Calculated properties

r²SCAN gives the (110) surface plane of Os3Hf2Er (space group P4/mmm) an E_vac − E_F of 4.27 eV.

r2SCAN+rVV10 gives the (211) surface plane of InS (space group Fm-3m) an E_vac − E_F of 4.31 eV.

r²SCAN predicts that the (110) surface of Lu2Zr4Ga3N3 (space group Cmcm) has an E_vac − E_F of 2.98 eV.

r²SCAN gives the (11-26) surface plane of W9Nb (space group R-3m) an E_vac − E_F of 4.08 eV.

r²SCAN predicts that the (041) surface of Zr3P (space group Cmcm) has an E_vac − E_F of 3.52 eV.

r²SCAN gives the (01-16) surface plane of V4N (space group P3121) an E_vac − E_F of 4.28 eV.

r²SCAN gives the (001) surface plane of ReZrSi (space group P4/nmm) an E_vac − E_F of 3.21 eV.

r²SCAN gives the (101) surface plane of Ti3P (space group P42/n) an E_vac − E_F of 3.70 eV.

r²SCAN gives the (10-10) surface plane of MAX-phase GaTi2N an E_vac − E_F of 3.88 eV.

r²SCAN predicts that the (100) surface plane of NaCl-type PaN has an E_vac − E_F of 2.41 eV.

r²SCAN predicts that the (211) surface of Y2InGe2 (space group P4/mbm) has an E_vac − E_F of 3.87 eV.

r²SCAN gives the (100) surface plane of Be3Ir4Si (space group I4/mmm) an E_vac − E_F of 5.15 eV.